Computed values

crystal, case, theory, remark, result
N penetration into Al-terminated θ-CuAl2(001), "the most weakly bound atom of an adsorbed layer of 5.5 N atoms/nm² (4 per cell), with the others left on the surface, from its most stable site up to 2.15 Å deep to that 2.15 to 5 Å deep", rev-vdW-DF2, "not checked against measurements; a whole plane shifted sideways, so it may depend on the slab's size", overall electronic energy barrier (w/o ZPVE) 0.94 eV; zero-point energy (ZPE) contribution to the activation barrier -0.03 eV; pre-exp. factor (300 °C) 8.1e+12 s⁻¹
(101) face of α-cristobalite (SiO2) bearing 4.9 single silanols (≡Si–OH) per square nanometre, "reaction O-Al(iBu)2* → O-AlH(iBu)* + Me2C=CH2 (β-hydride elimination; following O-H* + Al(iBu)3 → O-Al(iBu)2* + isobutane; the grafted Al is bonded to one O and one OH of the surface), 1.63 nm² cell", HSE06-D3(BJ)//r2SCAN+rVV10, "not checked against measurements; a higher saddle may lie on the way; the path ends above the lowest product, and the step's own rise may be far lower", "overall activation energy (maximum energy increase from any state to any later state, including desorption) 2.05 eV"
inward transport of atomic phosphorus at the TaSi2 (10-12) facet terminated by silicon, "1.0 P atoms/nm², from its most stable site on the surface to that up to 2.15 Å deep", r2SCAN+rVV10 on rescaled rev-vdW-DF2 geometries, not checked against measurements, overall electronic energy barrier (w/o ZPVE) 4.63 eV
outward O diffusion at stepped Ru(10-15), "the most weakly bound atom of an adsorbed layer of 4.9 O atoms/nm² (5 per cell), with the others left on the surface, from its most stable site up to 2.15 Å deep to that on the surface", RPBE on rescaled rev-vdW-DF2 geometries, not checked against measurements, overall electronic energy barrier (w/o ZPVE) 0.04 eV